Task: estimate the PBEsol result for the (11-20) surface of YTlSeTe (space group P-6m2) (8.4 Å film).
Answer: electron affinity 3.1 eV

Task: estimate the r²SCAN result for the (010) Sn<sub>2</sub>VBaF<sub>8</sub> surface (space group P-1) (d<sub>slab</sub> = 5.5 Å).
Answer: largest spin moment on one atom 2.235 μB

Task: estimate the HISS result for the (11-20) Zn<sub>3</sub>HgSe<sub>4</sub> surface (space group P3m1) (d<sub>slab</sub> = 10.1 Å).
Answer: computed smallest direct gap 2.482 eV

Task: estimate the PBEsol result for Bi<sub>6</sub>Sb<sub>4</sub>SeS (space group C2/m) (remark: doubtful: the cell and its end members may not have kept one structure).
Answer: energy of mixing from Bi3Sb2Se and Bi3Sb2S in the Immm structure 0.579 meV/atom

Q: What does HSE06 give for Sb<sub>Mg</sub> in wurtzite-derived Mg<sub>2</sub>PN<sub>3</sub> (6.25% Sb substitution)?
A: The lattice constant a is 9.747 Å, the lattice constant b is 5.692 Å, the lattice constant c is 4.775 Å, the mean distance from the doped site to its 4 nearest neighbours is 2.401 Å and the change in volume per atom is 2.721 %.

Task: estimate the PBEsol result for the (10-11) BiNa<sub>3</sub> surface (space group P-3c1) (d<sub>slab</sub> = 10.3 Å).
Answer: electron affinity 3.2 eV

Q: What does MACE-MPA-0 (machine-learned potential) give for YNiP2 (space group I-4m2) (remark: without LO-TO splitting)?
A: The highest zone-center phonon frequency is 375 cm-1.

Q: What does HSE06 give for Fe<sub>6</sub>Ta<sub>2</sub>B (space group Fm-3m)?
A: The density of states within about 0.4 eV of the Fermi level is 0.700 states/eV per atom, the spin polarisation near the Fermi level is -41.14 % and the largest spin moment on one atom is 2.209 μB.

Task: estimate the LDA result for the (110) Cu<sub>5</sub>ScY<sub>4</sub> surface (space group P4/mmm) (d<sub>slab</sub> = 4.8 Å).
Answer: computed band gap 0.0 eV

Q: What does BEEF-vdW give for the (110) surface of PtGe2 (space group Pnnm) (16.9 Å film) (remark: doubtful: it includes the strain energy of another functional's geometry)?
A: The surface energy is 0.8 J/m2.

Q: What does AM05 give for the (010) surface of Na2Cu2ZrS4 (space group C2/m) (3.7 Å film)?
A: The ionization energy is 5.0 eV.

Q: What does LDA give for neutral Al<sub>B</sub> (site 4 of 4) in AlB<sub>4</sub>P<sub>3</sub>As<sub>2</sub> (space group R3m) (70 atoms per supercell, pure elements as reference) (remark: doubtful: it includes the strain energy of another functional's geometry)?
A: The formation energy is -0.5 eV.

Q: What does MACE-MPA-0 (machine-learned potential) give for Cd<sub>5</sub>SeTe<sub>4</sub> (space group I-4m2)?
A: The shear modulus (Hill average) is 11.95 GPa, the Young's modulus (Hill average) is 32.10 GPa, the elastic constant C11 is 54.13 GPa, the elastic constant C12 is 17.91 GPa, the elastic constant C13 is 29.50 GPa and the elastic constant C33 is 43.95 GPa.

Task: estimate the mBEEF result for Nb2Ru2Au (space group P4/mbm).
Answer: density of states within about 0.4 eV of the Fermi level 0.592 states/eV per atom

Task: estimate the PET-OMAD-S (machine-learned potential) result for Ga<sub>2</sub>AgLa<sub>2</sub> (space group P4/mbm).
Answer: elastic constant C44 40.36 GPa, Poisson's ratio (Hill average) 0.324, longitudinal speed of sound in a polycrystal 3.655 km/s, transverse speed of sound in a polycrystal 1.867 km/s and elastic Debye temperature 217.0 K

Task: estimate the PBEsol result for Ta substituting for Zr in Cs2ZrO3 (space group Cmcm) (1 in 6).
Answer: substitution energy 2.3 eV

Q: What does PBEsol give for Al<sub>2</sub>AuTi (space group P4/mmm)?
A: The density of states within about 0.4 eV of the Fermi level is 0.477 states/eV per atom, the shear modulus (Hill average) is 72.64 GPa, the Young's modulus (Hill average) is 185.0 GPa, the elastic constant C11 is 222.5 GPa, the elastic constant C12 is 100.4 GPa and the elastic constant C13 is 94.01 GPa.

Q: What does HISS give for the (010) Cu<sub>3</sub>Ba<sub>2</sub>O<sub>5</sub> surface (space group Immm) (d<sub>slab</sub> = 5.9 Å)?
A: The work function is 4.3 eV.

Q: What does DD-r2SCANH give for H<sub>2</sub>MgHgO<sub>2</sub>F<sub>2</sub> (space group Pm)?
A: The computed band gap is 4.6 eV.

Q: What does PBEsol give for the (001) CuAuSeS<sub>3</sub> surface (space group P2<sub>1</sub>/m) (d<sub>slab</sub> = 15.3 Å)?
A: The ionization energy is 5.0 eV.

Task: estimate the PBEsol result for the (100) RuNiLaBaO<sub>6</sub> surface (space group I-4) (d<sub>slab</sub> = 8.3 Å).
Answer: net magnetic moment 0.4 μB/atom

Task: estimate the PBEsol+D3 result for the (100) Cs<sub>4</sub>Cl<sub>3</sub>Br surface (space group I4/mmm) (d<sub>slab</sub> = 3.5 Å) (remark: doubtful: it includes the strain energy of another functional's geometry).
Answer: surface energy 0.2 J/m2

Q: What does HSE06 give for neutral Ti<sub>Nb</sub> (next to 8 Nb) in Nb<sub>3</sub>Ti (space group Fm-3m) (supercell of 32 atoms)?
A: The density of states within about 0.4 eV of the Fermi level is 1.370 states/eV per atom.

Task: estimate the HSE06 result for neutral Hf<sub>Cd</sub> (site 3 of 3) in HfGa<sub>2</sub>Cd<sub>3</sub>O<sub>8</sub> (space group Cm) (28 atoms per supercell, pure elements as reference) (remark: doubtful).
Answer: formation energy -4.0 eV

Task: estimate the PBEsol+DMFT result for the (100) CrCoAs<sub>2</sub> surface (space group Pmn2<sub>1</sub>) (d<sub>slab</sub> = 3.5 Å).
Answer: largest lasting moment of a d shell in the paramagnet 2.443 μB and largest instantaneous moment of a d shell 3.029 μB

Task: estimate the HSE06 result for Zn<sub>Co</sub> (6-fold site) in Co<sub>7</sub>Ta<sub>6</sub> (space group R-3m) (1/28 substitution).
Answer: substitution energy -0.9 eV

Q: What does PBEsol give for ScSbO<sub>3</sub> (space group R3m)?
A: The computed band gap is 3.3 eV.

Q: What does PBEsol give for RuCrNb<sub>2</sub>N<sub>2</sub> (space group P4mm)?
A: The formation energy is -0.8 eV/atom.

Q: What does r²SCAN give for CaCu2O3 (space group Pmmn)?
A: The density of states within about 0.4 eV of the Fermi level is 0.281 states/eV per atom.

Task: estimate the vdW-DF3-opt2 result for CuPd<sub>2</sub>Mg (space group Fm-3m) (remark: doubtful: it includes the strain energy of another functional's geometry).
Answer: formation energy -0.5 eV/atom

Task: estimate the PET-OMat-S (machine-learned potential) result for Mg2ZnHg7S6Se4 (space group C2).
Answer: bulk modulus 48 GPa

Q: What does r²SCAN give for TiNiSi-type NiMnGe?
A: The density of states within about 0.4 eV of the Fermi level is 0.435 states/eV per atom, the spin polarisation near the Fermi level is -15.05 % and the largest spin moment on one atom is 3.599 μB.